Calculated properties

Ga3InPAs3 on +0%-strained GaAs (cation first)
functional: VASP (LAK)
remark: positive if it keeps its carrier in the second material
offset between the conduction band minima: -0.129 eV

GaAs on +1%-strained Ga3InAs4 (cation first)
functional: our DFT code (r2SCAN)
remark: positive if it keeps its carrier in the second material
offset between the conduction band minima: 0.138 eV